Simulation summary

| formula | symmetry | system | theory | remark | result | measured |
|---|---|---|---|---|---|---|
| monoclinic Cd₂Mg₂Se₃Te | C2 | Cd-site Cu (Cu_Cd), Cu doping level: 25% | DFT-HSE06 | - | computed largest energy gap near the Fermi level 1.917 eV; computed electronic gap between occupied and empty levels 0.000 eV | - |
| tetragonal CrTa₈(110) surface | I4/mmm | d_slab = 20.6 Å | DFT-r2SCAN | - | computed band gap 0.00 eV | - |
| MoIr2 | Pnma | - | DFT-HSE06 | doubtful: it includes the strain energy of another functional's geometry | formation energy from the elements -0.39 eV/atom | - |
| cubic BN | F-43m | B-site In (In_B), 1 of 27 replaced | DFT-r2SCAN | - | ΔE_sub 10.33 eV | - |
| orthorhombic ordered Mg₀.₇₅Hg₀.₂₅Se | Pmn2₁ | Hg-site Au (Au_Hg), 1 of 4 replaced | vdW-DF-cx | - | net spin magnetic moment per cell 0.997 μB; maximum site-projected spin moment 0.266 μB | - |
| BaF₆Ni | - | (11-20) slab, thickness ≈ 11 Å, Br substituted for the outermost F | BEEF-vdW | - | computed band gap 0.00 eV | - |
| monoclinic BGaInP₃ | Cm | - | PET-OMAD-S+D3(BJ) (machine-learned potential) | - | lowest optical phonon frequency at Γ (imaginary shown as negative) 78.61 cm^-1 | - |
| Cu3In7 | Im-3m | neutral In-on-Cu antisite, 40-atom cell, Cu-rich | DFT-HSE06 | doubtful: it includes the strain energy of another functional's geometry | E_form 1.19 eV | - |
| SrMg4Zn | Pmma | neutral Mg-on-Sr antisite, 48-atom cell, from the pure elements | DFT-HSE06 | doubtful: it includes the strain energy of another functional's geometry | E_form 1.01 eV | - |
| BaRh3Ge2 | Imma | Ga substituting for Ge, 1 in 12 | HISS | - | average DOS within approximately ±0.4 eV of the Fermi level 0.299 states/eV per atom | - |
| trigonal CSi | P3m1 | - | DFT-HSE06 | - | computed largest energy gap near the Fermi level 2.723 eV; computed electronic gap between occupied and empty levels 2.723 eV | CSi (phase not stated): band gap 3.0 eV (indirect) |
| rhombohedral RbS₂Sc(11-20) surface | R-3m | d_slab = 11.4 Å | DFT (LDA) | - | surface energy σ 0.66 J m-2 | - |
| orthorhombic KPtRbTe₂ | Imm2 | - | DFT-PBEsol | - | computed largest energy gap near the Fermi level 0.836 eV; computed electronic gap between occupied and empty levels 0.836 eV | - |
| monoclinic Ga₃In₃PSb₅ | Pm | Sb-site Si (Si_Sb) (site 3 of 5), Si doping level: 20% | DFT-r2SCAN | - | lattice parameter along the a axis 7.613 Å; unit-cell edge length b 4.259 Å; c-axis lattice parameter 10.73 Å; mean dopant-site bond length (CN = 4) 2.567 Å; change in average atomic volume -4.486 % | - |
| L12 AuCu₃ | Pm-3m | Cu-site Ag (Ag_Cu), 1 of 24 replaced | DFT (LDA) | doubtful: it includes the strain energy of another functional's geometry | ΔE_sub 0.32 eV | - |
| Cr₄Ru | - | (100) slab, ~10 Å slab cut parallel to {210} of the cubic parent structure, with Ta occupying the outermost Cr sites | DFT-r2SCAN | doubtful | electron work function 4.04 eV | - |